According to DFT-LDA, H_i in iridium tin boride Ir6Sn5B2 (P-62m, no. 189) has a binding energy (BE) of one additional H atom of -0.49 eV, a ΔV_rel(H_i) of 6.6 Å³ and a net spin moment change of the simulation cell after inserting one hydrogen atom of 0.00 μ_B.

At the BEEF-vdW level, interstitial O in Ba5Nb2O10 (C2) shows a binding energy (BE) of one additional O atom of 0.67 eV, a ΔV_rel(O_i) of 8.6 Å³ and a net spin moment change of the simulation cell after inserting one oxygen atom of 0.00 μ_B.

According to r2SCAN+rVV10, a (110)-oriented half-Heusler YPtBi surface has an E_vac − E_F of 3.61 eV.

At the r2SCAN+rVV10 level, RuTeS (P2_13, no. 198) shows an E_form of -0.51 eV atom⁻¹.

At the r2SCAN meta-GGA level, the yttrium manganese silicide YMn2Si2 (I4/mmm, no. 139) shows a volume per atom of 15.8 Å³ per atom.

At the r2SCAN+rVV10 level, the sodium calcium tantalum oxide Na3Ca2TaO6 (Fddd, no. 70) shows an E_form of -2.81 eV atom⁻¹.

According to VASP (PBEsol, Makov-Payne), Al36Ga7In5N48:Se has a (+/−) level depth of -0.316 eV and an E_opt of 0.459 eV.

At the r2SCAN meta-GGA level, the lanthanum rhodium germanide LaRhGe (P2_13, no. 198) shows a mass per unit volume of 7.66 g/cc, an atomization energy per atom of 5.38 eV atom⁻¹ and a D(E_F) of 0.29 per eV per atom.